Simulation summary

We ran DFT-r2SCAN on VWPd4 (No. 123) and found that its V/N is 14.6 Å³ per atom.
We ran DFT-PBEsol on BaSr2Ag6 (No. 191) and found that its V/N is 26.4 Å³ per atom.
We ran DFT-r2SCAN on Ba8Au2P2TeSeS2 (Pm) and found that its V/N is 36.7 Å³ per atom.
We ran DFT-PBEsol on SrMoWS6 (No. 5) and found that its V/N is 22.9 Å³ per atom.
We ran DFT-r2SCAN on IrRh4Cu2 (Imm2) and found that its V/N is 13.3 Å³ per atom.
We ran DFT (LDA) on Nb2VC2 (No. 127) and found that its V/N is 10.6 Å³ per atom.
We ran DFT-PBEsol on AgAuSn2 (No. 58) and found that its V/N is 22.5 Å³ per atom.
When InAlGa2As2P2 (Pm) is calculated with DFT-HSE06, the V/N is 22.8 Å³ per atom.
When LaZrAs (No. 129) is calculated with DFT-r2SCAN, the V/N is 24.9 Å³ per atom.
We ran PET-MAD-S 1.6 (machine-learned potential) on ZrTiAs2 (No. 186) and found that its V/N is 18.9 Å³ per atom.
We ran SG4 on BeMg3S4 (No. 121) and found that its V/N is 20.0 Å³ per atom.
When MgFe3O5 (No. 63) is calculated with DFT-PBEsol (remark: not the ground state; doubtful), the V/N is 9.3 Å³ per atom.